Simulation summary

crystal	symmetry	case	method	remark	isotropic ⁷³Ge hyperfine coupling a [MHz]	axial ⁷³Ge hyperfine coupling b (A∥ = a + 2b) [MHz]
diamond-cubic Ge	Fd-3m	vacancy of Ge next to a vacancy of Ge, at the measured lattice, charge -1, spin 1/2, about Cs symmetry, nucleus: Ge with 3 Ge at 2.47 to 2.54 Å, 4.49 Å from the atom with the most spin, mean of 2 alike	r²SCAN on HSE06 geometries	this charge is never the stable one; may be spin-contaminated; the isotropic part lacks core polarization	-64.9	-2.98
hexagonal germania	-	Ge vacancy, charge -3, spin 1/2, about C1 symmetry, nucleus: Ge with 4 O at 1.73 to 1.74 Å, 4.46 Å from the atom with the most spin	DD-PBE0 on HSE06 geometries	this charge is never the stable one; the isotropic part lacks core polarization	0.78	0.04
alpha-quartz silica	#154	C incorporated on the Si sublattice complexed with Ge incorporated on the Si sublattice, charge -1, spin 1/2, about C1 symmetry, nucleus: Ge with 4 O at 1.80 to 2.00 Å, part of the defect and with the most spin	r²SCAN on HSE06 geometries	this charge is never the stable one; the isotropic part lacks core polarization	-863	-11.8
wurtzite gallium nitride	-	Ge incorporated on the Ga sublattice complexed with a Ga vacancy, charge +1, spin 3/2, about C1 symmetry, nucleus: Ge with 4 N at 1.81 to 1.90 Å, part of the defect, 5.13 Å from the atom with the most spin	PBEsol on HSE06 geometries	the ground state is unsure; the isotropic part lacks core polarization	1.69	-0.03
zinc-blende Si$_{0.5}$Ge$_{0.5}$	-	Ge vacancy complexed with a Si vacancy, an ordered alloy, charge -2, spin 1, about Cs symmetry, nucleus: Ge with 4 Si at 2.40 to 2.43 Å, 4.06 Å from the atom with the most spin, mean of 2 alike	DFT-HSE06	the isotropic part lacks core polarization	-6.21	-0.92
alpha-Al2O3	R-3c	Ge on Al's site next to a vacancy of Al, charge +1, spin 3/2, about C3 symmetry, nucleus: Ge with 6 O at 1.86 to 1.94 Å, part of the defect, 3.82 Å from the atom with the most spin	r²SCAN on HSE06 geometries	a state with opposed spins is lower; the ground state is unsure; the isotropic part lacks core polarization	0.74	-0.04
ordered Hf$_{0.5}$Zr$_{0.5}$O$_2$	#7	Ge incorporated on the Hf sublattice, polar orthorhombic phase, Hf and Zr in alternate (001) planes, charge +1, spin 1/2, about C1 symmetry, nucleus: Ge with 6 O at 1.89 to 1.98 Å, part of the defect, 1.89 Å from the atom with the most spin	PBEsol on HSE06 geometries	the isotropic part lacks core polarization	12.4	0.19
beta-Si3N4	P63/m	C on N's site next to Ge on Si's site, charge 0, spin 1/2, on the N site with 3 Si at a mean 1.73 Å, about Cs symmetry, nucleus: Ge with 3 N at 1.82 Å and 1 C at 1.86 Å, part of the defect, 1.86 Å from the atom with the most spin	DD-PBE0 on HSE06 geometries	the isotropic part lacks core polarization	21.7	-0.72